Simulation summary

optB88-vdW predicts that Ge3Si (P3m1) (remark: doubtful: it includes the strain energy of another functional's geometry) has a heat of formation of 0.04 eV atom⁻¹.